Y3Ag3ZrSe8 (space group R-3m) by r²SCAN+rVV10 shifted to the HSE06 gap -> index of refraction at 589 nm for light polarized perpendicular to the c-axis 3.24, refractive index at 589 nm for light polarized along c 3.00
orthorhombic platinum antimonide (Pt3Sb2) (space group Ibam, #72) by DFT (r2SCAN) -> width of the hyperbolic frequency range 0.00 eV, mean interband ε″ (800–2500 nm) 41
triclinic C7H5Cl2NO (space group P-1, #2) by r²SCAN+rVV10 -> energy above the convex hull 400 meV per atom, atomization energy per atom 4.82 eV per atom, crystal density 1.73 g/cm3
monoclinic calcium tin telluride (Ca5SnTe6) (space group C2/m, #12) by r²SCAN+rVV10 -> energy above the convex hull 19 meV per atom, atomization energy per atom 4.10 eV per atom, crystal density 4.67 g/cm3, formation energy per atom including spin-orbit coupling -1.623 eV per atom